Simulation summary

Task: estimate the r²SCAN+rVV10 result for Rb2AgPuCl6 [I4/m, no. 87].
Answer: E_f -2.07 eV per atom